Simulation summary

Compound & System & Method & Remark & Result \\
\hline
amorphous phase of In-Ga-Zn-O with 1:1:2 cation stoichiometry & Zn atom (bonded to 4 O; 3.95 Å from the defect) at interstitial H (charge -1; as H on metal; nearest metals In at 1.8 Å, In at 2.0 Å, In at 2.9 Å, Zn at 3.0 Å and Zn at 3.0 Å) & HSE06 on r2SCAN geometries & such values missed their lab check; a learned potential made the glass; usually not the lowest form at this charge; includes a lasting rearrangement of the glass & quadrupole coupling C_Q of ⁶⁷Zn -23.5 MHz \\
amorphous oxide of Ga and Zn in the atomic ratio 1:1 & Zn atom (bonded to 5 O; 3.78 Å from the defect) at interstitial H (charge -1; as H on metal; nearest metals Zn at 1.7 Å, Zn at 1.9 Å, Ga at 2.4 Å, Ga at 3.2 Å and Zn at 3.3 Å) & r²SCAN & such values missed their lab check; a learned potential made the glass; usually not the lowest form at this charge; the sign means little, as η is near 1 & quadrupole coupling C_Q of ⁶⁷Zn 14.9 MHz; field-gradient asymmetry η 0.99 \\
a-InGaZnO$_{4}$ cooled at a rate of 270 × 10¹² K/s & Zn atom (bonded to 4 O; 3.60 Å from the defect) at interstitial H (charge -1; as a hydroxyl; nearest metals Zn at 2.4 Å, Zn at 2.5 Å, In at 2.7 Å, In at 2.8 Å and Ga at 3.2 Å) & r²SCAN & such values missed their lab check; a learned potential made the glass; metals trap two of the electrons, and in HSE06 such forms are almost never as stable as charge +1 & quadrupole coupling C_Q of ⁶⁷Zn -30.0 MHz; field-gradient asymmetry η 0.30 \\
amorphous oxide of Ga and Zn in the atomic ratio 1:5 & Zn atom (neighbours O at 1.96, 2.03, 2.04 and 2.07 Å; nearest metal Zn at 3.05 Å; 2.4 Å from the defect) at interstitial H (charge +1; as a hydroxyl; nearest metals Zn at 2.4 Å, Zn at 2.4 Å, Zn at 2.6 Å, Zn at 2.8 Å and Zn at 2.8 Å) & LAK on r2SCAN geometries & such values missed their lab check; a learned potential made the glass; includes a lasting rearrangement of the glass & quadrupole coupling C_Q of ⁶⁷Zn 19.0 MHz; field-gradient asymmetry η 0.68 \\
amorphous In-Ga-Zn oxide (In:Ga:Zn = 1:1:4) & Zn atom (neighbours O at 1.87, 2.03 and 2.24 Å; H at 1.60 Å; nearest metal Ga at 2.69 Å; 1.6 Å from the defect) at interstitial H (charge -1; as H on metal; nearest metals Zn at 1.6 Å, Zn at 1.7 Å, Zn at 2.9 Å, Ga at 3.2 Å and In at 3.5 Å) & LAK on r2SCAN geometries & such values missed their lab check; a learned potential made the glass; usually not the lowest form at this charge; includes a lasting rearrangement of the glass & quadrupole coupling C_Q of ⁶⁷Zn 31.4 MHz; field-gradient asymmetry η 0.83 \\
amorphous phase of In-Ga-Zn-O with 2:2:1 cation stoichiometry & Zn atom (bonded to 4 O at 1.95 to 2.02 Å), defect-free, quenched sample 7 & r²SCAN & such values missed their lab check; a learned potential made the glass & quadrupole coupling C_Q of ⁶⁷Zn -11.2 MHz; field-gradient asymmetry η 0.78 \\
amorphous phase of In-Ga-Zn-O with 4:2:3 cation stoichiometry & Zn atom (bonded to 4 O; 3.05 Å from the defect) at interstitial H (charge -1; as H on metal; nearest metals Zn at 1.7 Å, In at 2.0 Å, Ga at 2.5 Å, Zn at 3.0 Å and In at 3.1 Å) & HSE06 on r2SCAN geometries & such values missed their lab check; a learned potential made the glass; usually not the lowest form at this charge; includes a lasting rearrangement of the glass & quadrupole coupling C_Q of ⁶⁷Zn -22.0 MHz \\
amorphous In-Ga-Zn oxide (In:Ga:Zn = 1:3:6) & Zn atom (bonded to 4 O at 1.89 to 1.97 Å), defect-free, quenched sample 2 & LAK on r2SCAN geometries & such values missed their lab check; a learned potential made the glass & quadrupole coupling C_Q of ⁶⁷Zn 8.1 MHz \\
amorphous oxide of In and Zn in the atomic ratio 1:1 & Zn atom (bonded to 4 O; 3.41 Å from the defect) at an O vacancy (charge +2; the missing O was bonded to 3 In and 1 Zn; nearest metals Zn at 2.1 Å, In at 2.2 Å, In at 2.5 Å, In at 2.7 Å and Zn at 3.4 Å) & HSE06 on r2SCAN geometries & such values missed their lab check; a learned potential made the glass & quadrupole coupling C_Q of ⁶⁷Zn 15.2 MHz \\
amorphous oxide of Ga and Zn in the atomic ratio 2:1 & Zn atom (bonded to 4 O; 3.95 Å from the defect) at an O vacancy holding one H (charge +1; as H on metal; the missing O was bonded to 3 Ga; nearest metals Ga at 1.8 Å, Ga at 2.0 Å, Ga at 2.3 Å, Ga at 3.3 Å and Zn at 3.4 Å) & HSE06 on r2SCAN geometries & such values missed their lab check; a learned potential made the glass & quadrupole coupling C_Q of ⁶⁷Zn -29.1 MHz \\
amorphous phase of In-Ga-Zn-O with 4:1:1 cation stoichiometry & Zn atom (bonded to 4 O; 3.74 Å from the defect) at an O vacancy (charge +2; the missing O was bonded to 1 In, 1 Ga and 2 Zn; nearest metals In at 2.3 Å, Zn at 2.4 Å, Zn at 2.5 Å, Ga at 3.1 Å and Zn at 3.2 Å) & HSE06 on r2SCAN geometries & such values missed their lab check; a learned potential made the glass; includes a lasting rearrangement of the glass & quadrupole coupling C_Q of ⁶⁷Zn 29.6 MHz \\
amorphous phase of In-Ga-Zn-O with 5:1:6 cation stoichiometry & Zn atom (bonded to 4 O; 3.81 Å from the defect) at an O vacancy holding one H (charge -1; as H on metal; the missing O was bonded to 4 In; nearest metals In at 1.7 Å, In at 2.2 Å, In at 2.3 Å, In at 2.6 Å and In at 3.7 Å) & HSE06 on r2SCAN geometries & such values missed their lab check; a learned potential made the glass; it may ionize in a larger cell; metals trap two of the electrons, and in HSE06 such forms are almost never as stable as charge +1 & quadrupole coupling C_Q of ⁶⁷Zn -20.5 MHz \\
amorphous In-Ga-Zn oxide (In:Ga:Zn = 1:2:1) & Zn atom (bonded to 5 O; 3.44 Å from the defect) at an O vacancy holding one H (charge +1; as H on metal; the missing O was bonded to 1 In, 2 Ga and 1 Zn; nearest metals Zn at 1.9 Å, In at 2.0 Å, Ga at 2.4 Å, Ga at 2.9 Å and Ga at 3.2 Å) & HSE06 on r2SCAN geometries & such values missed their lab check; a learned potential made the glass; includes a lasting rearrangement of the glass; the sign means little, as η is near 1 & quadrupole coupling C_Q of ⁶⁷Zn -16.7 MHz \\
amorphous oxide of In and Zn in the atomic ratio 1:5 & Zn atom (bonded to 4 O at 1.96 to 2.10 Å), defect-free, quenched sample 1 & r²SCAN & such values missed their lab check; a learned potential made the glass & quadrupole coupling C_Q of ⁶⁷Zn 20.5 MHz; field-gradient asymmetry η 0.56 \\
amorphous phase of In-Ga-Zn-O with 5:1:3 cation stoichiometry & Zn atom (bonded to 4 O; 3.64 Å from the defect) at an O vacancy holding two H (charge 0; as two H on metals; the missing O was bonded to 3 In and 1 Ga; nearest metals Ga at 1.9 Å, In at 2.3 Å, In at 2.3 Å, In at 2.4 Å and In at 3.5 Å) & HSE06 on r2SCAN geometries & such values missed their lab check; a learned potential made the glass & quadrupole coupling C_Q of ⁶⁷Zn 27.0 MHz \\
amorphous In-Zn oxide (In:Zn = 1:2) & Zn atom (bonded to 4 O; 3.85 Å from the defect) at an O vacancy holding one H (charge +1; as H on metal; the missing O was bonded to 1 In and 3 Zn; nearest metals Zn at 1.6 Å, Zn at 2.3 Å, In at 2.3 Å, Zn at 2.9 Å and Zn at 3.6 Å) & LAK on r2SCAN geometries & such values missed their lab check; a learned potential made the glass; includes a lasting rearrangement of the glass; the sign means little, as η is near 1 & quadrupole coupling C_Q of ⁶⁷Zn 18.1 MHz \\
amorphous In-Ga-Zn oxide (In:Ga:Zn = 2:1:2) & Zn atom (bonded to 3 O and 1 H; to 4 O without the defect; 1.73 Å from the defect) at an O vacancy holding two H (charge +2; as one H on metal and a hydroxyl; the missing O was bonded to 1 In, 1 Ga and 2 Zn; nearest metals Zn at 1.8 Å, Zn at 2.0 Å, Ga at 2.2 Å, In at 2.9 Å and Zn at 3.3 Å) & LAK on r2SCAN geometries & such values missed their lab check; a learned potential made the glass & quadrupole coupling C_Q of ⁶⁷Zn 10.6 MHz \\
amorphous phase of In-Ga-Zn-O with 10:1:1 cation stoichiometry & Zn atom (bonded to 4 O; 3.23 Å from the defect) at interstitial H (charge +1; as a hydroxyl; nearest metals In at 2.6 Å, In at 2.6 Å, Ga at 2.7 Å, In at 3.1 Å and Zn at 3.2 Å) & LAK on r2SCAN geometries & such values missed their lab check; a learned potential made the glass; the sign means little, as η is near 1 & quadrupole coupling C_Q of ⁶⁷Zn 17.2 MHz \\
amorphous Ga-Zn oxide (Ga:Zn = 1:2) & Zn atom (bonded to 3 O; to 4 O without the defect; 2.89 Å from the defect) at interstitial H (charge -1; as H on metal; nearest metals Ga at 1.5 Å, Zn at 2.2 Å, Zn at 2.3 Å, Zn at 2.9 Å and Zn at 3.4 Å) & r²SCAN & such values missed their lab check; a learned potential made the glass; usually not the lowest form at this charge & quadrupole coupling C_Q of ⁶⁷Zn 45.8 MHz; field-gradient asymmetry η 0.67 \\
amorphous phase of In-Ga-Zn-O with 1:3:2 cation stoichiometry & Zn atom (bonded to 4 O; 3.89 Å from the defect) at an O vacancy holding one H (charge -1; as H on metal; the missing O was bonded to 1 In, 1 Ga and 1 Zn; nearest metals Zn at 1.5 Å, Ga at 1.6 Å, In at 2.4 Å, Ga at 3.1 Å and Zn at 3.3 Å) & r²SCAN & such values missed their lab check; a learned potential made the glass; the structure isn't a minimum in HSE06; metals trap two of the electrons, and in HSE06 such forms are almost never as stable as charge +1 & quadrupole coupling C_Q of ⁶⁷Zn 20.1 MHz; field-gradient asymmetry η 0.18 \\
amorphous oxide of In and Zn in the atomic ratio 1:3 & Zn atom (bonded to 3 O; to 4 O without the defect; 1.54 Å from the defect) at an O vacancy (charge 0; the missing O was bonded to 4 Zn; nearest metals Zn at 1.5 Å, Zn at 1.9 Å, Zn at 2.2 Å, Zn at 2.3 Å and Zn at 3.3 Å) & HSE06 on r2SCAN geometries & such values missed their lab check; a learned potential made the glass; includes a lasting rearrangement of the glass & quadrupole coupling C_Q of ⁶⁷Zn 18.8 MHz \\
amorphous Ga-Zn oxide (Ga:Zn = 5:1) & Zn atom (neighbours O at 1.94, 2.01, 2.06, 2.10 and 2.22 Å; nearest metal Zn at 2.79 Å; 2.58 Å from the defect) at interstitial H (charge +1; as a hydroxyl; nearest metals Ga at 2.5 Å, Zn at 2.6 Å, Ga at 2.8 Å, Ga at 3.4 Å and Zn at 3.5 Å) & r²SCAN & such values missed their lab check; a learned potential made the glass; includes a lasting rearrangement of the glass & quadrupole coupling C_Q of ⁶⁷Zn 13.7 MHz; field-gradient asymmetry η 0.60 \\
amorphous phase of In-Ga-Zn-O with 3:1:2 cation stoichiometry & Zn atom (neighbours O at 1.91, 2.01 and 2.05 Å; H at 1.67 Å; nearest metal Zn at 2.66 Å; 1.67 Å from the defect) at an O vacancy holding one H (charge -1; as H on metal; the missing O was bonded to 2 In and 2 Zn; nearest metals In at 1.3 Å, In at 1.7 Å, In at 2.8 Å, Zn at 3.8 Å and Ga at 3.8 Å) & r²SCAN & such values missed their lab check; a learned potential made the glass; metals trap two of the electrons, and in HSE06 such forms are almost never as stable as charge +1; the sign means little, as η is near 1 & quadrupole coupling C_Q of ⁶⁷Zn -21.6 MHz; field-gradient asymmetry η 0.95 \\